Simulation summary

* wz-AlN with Zr and compensating vacancies on 6.25% and 2.08% of the cation lattice sites, respectively, (0001) film, equibiaxial strain +3%, one SQS realization, cell contents Al₄₄Zr₃N₄₈: r²SCAN (remark: not checked against measurements) static permittivity perpendicular to c (at fixed strain) 8.93, static permittivity along c (at fixed strain) 12.50
* wurtzite GaN with Sc on 33.3% of the cation sites, (0001) film at -3% biaxial strain, one quasi-random Ga32Sc16N48 cell: r²SCAN (remark: not checked against measurements) static permittivity perpendicular to c (at fixed strain) 10.27, static permittivity along c (at fixed strain) 11.79